Relaxed structures from a DFT study of the aqueous cleavage of the Si-Si bond of SiHF-Si on an edge of a ten-atom cage cut from silicon and capped with H, as on a (100) face (a cluster model of silicon) by HF with H3O⁺; 3 further explicit waters, its parts already together

They can include metastable forms and fragments. Learned potentials proposed many of the starting structures.

The reactants' complex (2 F, 25 H, 4 O and 10 Si atoms, charge +1, singlet), relaxed in B3LYP-D4 in a continuum of water:
41
pbc="F F F"
F 2.585 1.38 0.607
Si 2.25 -0.043 1.407
Si 1.355 -1.569 -0.132
Si 0.892 -3.553 1.041
Si -0.648 -3.123 2.761
Si -2.628 -2.243 1.855
Si -2.157 -0.253 0.703
Si -0.633 -0.698 -1.025
Si -1.216 1.318 2.173
Si 0.742 0.446 3.134
Si 0.271 -1.564 4.257
F -0.208 0.682 -4.91
O 2.148 0.681 -3.596
O 1.975 2.432 -1.824
O -1.78 2.128 -3.796
O -0.46 3.326 -1.703
H 3.573 -0.482 1.921
H 2.352 -1.813 -1.215
H 2.15 -4.111 1.609
H 0.328 -4.549 0.09
H -0.941 -4.391 3.488
H -3.238 -3.23 0.922
H -3.602 -1.979 2.95
H -3.411 0.308 0.123
H -0.339 0.548 -1.77
H -1.214 -1.688 -1.974
H -0.889 2.565 1.424
H -2.186 1.667 3.248
H 1.362 1.433 4.063
H -0.693 -1.284 5.356
H 1.521 -2.103 4.86
H -0.884 1.285 -4.427
H 2.033 1.668 -2.557
H 2.302 -0.201 -3.22
H 1.292 0.62 -4.082
H 1.019 2.78 -1.768
H 2.204 2.046 -0.948
H -1.346 2.56 -3.019
H -2.52 1.615 -3.432
H -0.496 4.296 -1.748
H -0.862 3.093 -0.848

The products' complex (2 F, 25 H, 4 O and 10 Si atoms, charge +1, singlet), relaxed in B3LYP-D4 in a continuum of water:
41
pbc="F F F"
F 2.534 -3.335 -0.966
Si 2.126 -2.026 -1.852
Si 1.126 -0.567 -0.316
Si -0.931 -1.522 0.301
Si -1.804 -0.655 2.303
Si -0.198 -0.853 4.003
Si 1.692 0.426 3.448
Si 2.636 -0.448 1.484
Si 1.096 2.685 3.218
Si -0.613 2.984 1.637
Si -2.446 1.595 2.111
F 1.077 -2.686 -2.91
O -1.714 -2.374 -3.544
O 1.509 0.061 -3.64
O -1.082 0.096 -3.827
O -2.032 1.591 -1.967
H 3.358 -1.682 -2.582
H 0.927 0.773 -0.919
H -1.903 -1.343 -0.809
H -0.702 -2.982 0.484
H -3.009 -1.463 2.657
H 0.194 -2.281 4.168
H -0.77 -0.38 5.293
H 2.71 0.311 4.533
H 3.097 -1.835 1.768
H 3.821 0.351 1.067
H 2.291 3.49 2.841
H 0.607 3.18 4.535
H -1.043 4.41 1.61
H -3.053 2.023 3.402
H -3.48 1.738 1.047
H -1.377 -0.882 -3.715
H -1.954 -2.791 -4.387
H 1.92 -0.149 -4.495
H -0.861 -2.773 -3.294
H 1.888 0.918 -3.382
H -1.321 1.844 -1.356
H -0.094 2.641 0.284
H -1.466 0.66 -3.062
H -2.688 1.136 -1.413
H -0.068 0.115 -3.759

An intermediate (2 F, 25 H, 4 O and 10 Si atoms, charge +1, singlet), relaxed in B3LYP-D4 in a continuum of water:
41
pbc="F F F"
F 0.54 -2.088 -1.115
Si 0.17 -1.293 0.448
Si -2.112 -1.845 0.363
Si -2.792 -1.773 -1.882
Si -2.347 0.355 -2.775
Si -3.56 1.946 -1.543
Si -2.896 1.9 0.711
Si -3.347 -0.246 1.555
Si -0.614 2.449 0.806
Si 0.621 0.86 -0.396
Si -0.068 0.909 -2.639
F -0.124 -0.532 2.203
O 3.081 -1.9 -1.772
O 4.186 -1.89 0.405
O 3.813 0.315 1.845
O 1.75 0.415 3.422
H 1.193 -2.123 1.124
H -2.375 -3.206 0.921
H -2.103 -2.82 -2.687
H -4.258 -2.026 -1.993
H -2.79 0.402 -4.201
H -5.019 1.659 -1.645
H -3.33 3.305 -2.111
H -3.688 2.913 1.471
H -3.057 -0.307 3.013
H -4.808 -0.5 1.388
H -0.439 3.804 0.207
H -0.15 2.533 2.219
H 2.075 1.198 -0.329
H 0.743 -0.029 -3.464
H 0.115 2.273 -3.215
H 3.69 -1.854 -0.591
H 2.106 -2 -1.616
H 4.027 -1.044 0.928
H 3.192 -1.061 -2.248
H 5.147 -1.978 0.28
H 3.762 1.071 1.232
H 2.565 0.388 2.806
H 4.623 0.462 2.363
H 1.551 1.352 3.603
H 0.929 0.006 2.907

An intermediate (2 F, 25 H, 4 O and 10 Si atoms, charge +1, singlet), relaxed in B3LYP-D4 in a continuum of water:
41
pbc="F F F"
F -2.077 1.651 -1.099
Si -1.043 0.799 -2.052
Si -1.361 -1.516 -1.949
Si -3.009 -2.093 -0.372
Si -2.19 -2.524 1.784
Si -0.449 -4.082 1.568
Si 1.373 -3.073 0.49
Si 0.755 -2.522 -1.708
Si 1.926 -1.071 1.578
Si 0.225 0.549 1.384
Si -1.405 -0.517 2.714
F -1.532 1.298 -3.528
O -1.58 4.16 -0.148
O 0.653 3.659 0.778
O 2.429 3.478 -1.114
O 3.176 1.111 -1.361
H 0.292 1.4 -1.893
H -1.884 -1.874 -3.304
H -4.029 -1.007 -0.352
H -3.681 -3.313 -0.906
H -3.312 -3.149 2.552
H -0.914 -5.278 0.808
H -0.025 -4.559 2.916
H 2.501 -4.051 0.393
H 1.755 -1.58 -2.294
H 0.753 -3.742 -2.564
H 3.208 -0.605 0.947
H 2.294 -1.364 2.996
H -0.304 0.015 0.053
H -0.897 -0.81 4.09
H -2.613 0.343 2.921
H 1.764 3.584 -0.35
H -1.887 3.297 -0.515
H 0.897 4.203 1.548
H -0.59 3.995 0.265
H 0.558 2.685 1.119
H 3.255 0.632 -0.516
H 2.734 2.463 -1.19
H 3.212 4.023 -0.913
H 2.536 0.597 -1.884
H -1.516 4.788 -0.893
